DFT results

With PBEsol, we obtain for a (10-10) slab of yuanjiangite (AuSn) (d_slab = 11.3 Å) a surface energy of 0.72 J/m². Calculations on a (110) slab of NiCuAl2 intermetallic (P4/mmm, tetragonal) (d_slab = 4.1 Å) with LDA yield a surface energy of 1.64 J/m².